Calculated properties

CdS in #136, (001) surface plane, 10.4 Å slab by HSE06 -> E_vac − E_CBM 3.94 eV [experimental value: CdS (P63mc): electron affinity = 4.5 eV (approximate value)]
Zn2MgF6 in #162, (10-10) surface plane, 8.8 Å slab by HSE06 -> E_vac − E_CBM 2.66 eV
B2CS in #122, (110) surface plane, 8.8 Å slab by HSEsol -> E_vac − E_CBM 4.01 eV
BiAgOSe in #129, (101) surface plane, 3.7 Å slab by HSEsol+SOC -> E_vac − E_CBM 3.44 eV
ScBr3 in #148, nanosheet, number of layers: 2 by LDA -> E_vac − E_CBM 4.62 eV
Ba2MgF6 in P-3m1, (10-10) surface, 19.9 Å film by PBEsol -> E_vac − E_CBM 0.67 eV
HfGeO4 in Cmmm, (010) surface, 6.6 Å film by PBEsol -> E_vac − E_CBM 5.45 eV
V2SrO6 in #12, (010) surface plane, 3.6 Å slab by PBEsol -> E_vac − E_CBM 4.60 eV
monoclinic ZrO2 in P21/c, (110) surface, 3.6 Å film by r2SCAN -> E_vac − E_CBM 2.42 eV [experimental value: ZrO2 (phase not stated): electron affinity = 2.4 eV]
SnPb3MgS5 in #160, (11-20) surface plane, 4.0 Å slab by SCAN -> E_vac − E_CBM 2.92 eV
Cu2GeSSe2 in #36, (100) surface plane, 17.3 Å slab by HSEsol+SOC -> E_vac − E_CBM 4.20 eV
Bi2O2ClBr in #99, nanosheet, layer number N = 1 by HSE06@PBE (remark: doubtful) -> E_vac − E_CBM 4.47 eV
Sn2HfS2Se4 in #12, nanosheet, layer number N = 1 by rev-vdW-DF2 -> E_vac − E_CBM 5.70 eV
CdCu2GeS3Se in #8, (010) surface plane, 7.8 Å slab by r2SCAN -> E_vac − E_CBM 4.17 eV
Sn5S6Se4, N substituting for S (site 2 of 3) in a sheet, 1 in 12 by r2SCAN (remark: doubtful) -> E_vac − E_CBM 5.56 eV
Ti2NiO5 in #63, (001) surface plane, 9.8 Å slab by r²SCAN+rVV10 -> E_vac − E_CBM 3.45 eV